Crystal & System & Functional & Remark & Result \\
\hline
subsurface interstitial F under the Al-terminated NiAl(100) surface & the most weakly bound atom of an adsorbed layer of 4.5 F atoms/nm² (3 per cell), with the others left on the surface, most stable site up to 2.15 Å deep & rev-vdW-DF2 & metastable, as a structure with another adatom moved lies lower & vibrational frequency of F in the fixed host (lowest of three modes) 160 cm⁻¹; vibrational frequency of F in the fixed host (middle of three modes) 325 cm⁻¹; vibrational frequency of F in the fixed host (highest of three modes) 356 cm⁻¹ \\
the transition state for diffusion of F into the Cu(100) surface & the most weakly bound atom of an adsorbed layer of 10.2 F atoms/nm² (6 per cell), with the others left on the surface, between its most stable site on the surface and that 2.15 to 4.3 Å deep & rev-vdW-DF2 & rough, as the saddle is mainly a motion of other atoms; the saddle leads to a state with another adatom moved & vibrational frequency of F in the fixed host (lower of two modes across the path) 207 cm⁻¹; vibrational frequency of F in the fixed host (higher of two modes across the path) 368 cm⁻¹ \\
barrier-top configuration for F diffusion into stepped Mo(321) & adsorbed fluorine at 10.8 atoms per nm² (6 per cell), only the most loosely bound atom going subsurface, between its most favorable sites on the surface and at most 2.15 Å below it & rev-vdW-DF2 & - & vibrational frequency of F in the fixed host (lower of two modes across the path) 411 cm⁻¹; vibrational frequency of F in the fixed host (higher of two modes across the path) 518 cm⁻¹ \\
subsurface interstitial F under the Si/Ti-terminated Ti5Si3(0001) surface & the most weakly bound atom of an adsorbed layer of 4.2 F atoms/nm² (2 per cell), with the others left on the surface, most stable site 2.15 to 4.3 Å deep & rev-vdW-DF2 & - & vibrational frequency of F in the fixed host (lowest of three modes) 240 cm⁻¹; vibrational frequency of F in the fixed host (middle of three modes) 245 cm⁻¹; vibrational frequency of F in the fixed host (highest of three modes) 267 cm⁻¹ \\
one additional F atom incorporated in an amorphous Ta$_2$N matrix & single supercell, lowest-energy position, d(Ta) = 2.07, 2.09, 2.51 Å & DFT (r2SCAN) & a most stable site has a host atom moved to another place, and a lower one may have been missed; a learned potential made the glass & vibrational frequency of F in the fixed host (lowest of three modes) 187 cm⁻¹; vibrational frequency of F in the fixed host (middle of three modes) 383 cm⁻¹; vibrational frequency of F in the fixed host (highest of three modes) 450 cm⁻¹ \\
transition-state structure for F diffusing into the Rh(110) slab & fluorine coverage 1.6 nm⁻², connecting the most favorable sites at most 2.15 Å and 2.15–4.3 Å beneath the surface & rev-vdW-DF2 & - & vibrational frequency of F in the fixed host (lower of two modes across the path) 360 cm⁻¹; vibrational frequency of F in the fixed host (higher of two modes across the path) 371 cm⁻¹ \\